First-principles data

Compound & System & Theory & Remark & Result \\
\hline
the gas-phase reaction [Mg(tBu)2]2 → 2 Mg(tBu)2 & - & PBE0-D3(BJ) & not checked against measurements & dissociation enthalpy ΔH at 298 K 125.2 kJ mol⁻¹; reaction entropy at 298 K and 1 bar 207 J/(mol K) \\
the reaction Mo(CH2CHCH2)Cp(CO)2* + O* → Mo(cyclo[CCHCHCHCH])(CH2CHCH2)(CO)2* + OH* on Mo(111) & - & optB88-vdW//rev-vdW-DF2 & the same calculation in rev-vdW-DF2 missed its lab check; a lower minimum lies just before the saddle & activation energy E$_{a}$ (reference: reactants adsorbed separately) 0.35 eV \\
the transition state of the gas-phase silylation ScCl3 + Si2H6 → Sc(SiH3)Cl2 + SiH3Cl & singlet path & ωB97X-D3(BJ) & - & Sc···Cl separation in the bond undergoing cleavage 2.45 Å; MBO(Sc–Cl) for the breaking bond 0.54; breaking Si-Si bond distance 2.67 Å; Mayer bond index of the cleaving Si–Si bond 0.50; d(Sc–Si) of the forming bond 2.59 Å; Sc–Si Mayer bond order (forming bond) 0.63 \\
non-crystalline Ta$_{2}$O$_{5}$ with 4.7 surface OH groups per square nanometer & reaction Hf(NMe2)4 → Hf(NMe2)3* + NMe2* (Hf(NMe2)4 = tetrakis(dimethylamido)hafnium), 1.27 nm² periodic slab model & r2SCAN+rVV10 & one patch of a glass that a learned potential made; the slab has a lower form & Hf–O bond length of the newly formed bond in the product 2.09 Å; N–Ta bond length of the newly formed bond in the product 1.99 Å \\